Computed values

Task: estimate the LAK on r²SCAN geometries result for a Zn atom (bonded to 5 O; 3.78 Å from the defect) at an O vacancy holding one H (charge +1; as H on metal; the missing O was bonded to 3 In and 1 Ga; nearest metals Ga at 1.9 Å, In at 2.2 Å, In at 2.4 Å, In at 2.6 Å and Ga at 3.6 Å) in amorphous InGaZnO4 (remark: such values missed their lab check; a learned potential made the glass; the sign means little, as η is near 1).
Answer: C_Q (e²qQ/h) of ⁶⁷Zn -13.5 MHz

Task: estimate the DFT (r2SCAN) result for Ag migration by the vacancy mechanism in MoN [Pnma] (on Mo's site, paired with a vacancy of Mo, axes b < c < a) (remark: not checked against measurements; the perfect host can distort, which makes this less sure; a structure wasn't relaxed in its final electronic state; activation energies built on it missed their lab check).
Answer: diffusion barrier along [010] 2.85 eV, upper estimate of the hopping barrier for two-dimensional migration within the (100) plane 3.12 eV, upper-bound activation energy for migration in three dimensions 3.34 eV and highest saddle-point energy for solute jumps, relative to the most stable solute–vacancy pair 0.11 eV

Task: estimate the transition-state theory on rev-vdW-DF2 with r²SCAN+rVV10's prefactor result for a single Cu adatom on monolayer h-BN (remark: the same calculation in r2SCAN+rVV10 missed its lab check on barriers).
Answer: jump rate per path along the easiest diffusion direction at 25 °C 5.3e+10 s⁻¹

Q: What does LAK ΔSCF on r²SCAN geometries give for an In atom (with a share of the trapped electrons; neighbours O at 2.18, 2.19, 2.23 and 2.34 Å; nearest metal Ga at 2.60 Å; 2.74 Å from the defect) at interstitial H (charge -1; as a hydroxyl; nearest metals Ga at 2.4 Å, Ga at 2.4 Å, Ga at 2.5 Å, In at 2.7 Å and In at 2.9 Å) in a-InGaZnO (In:Ga:Zn = 1:4:1) (remark: not checked against measurements; a learned potential made the glass; metals trap two of the electrons, and in HSE06 such forms are almost never as stable as charge +1; includes a lasting rearrangement of the glass; without the cell's charged background, about 0.2 eV higher per unit of positive charge)?
A: The In 3d XPS binding energy shift vs. the mean over In atoms in the defect-free film is -0.02 eV.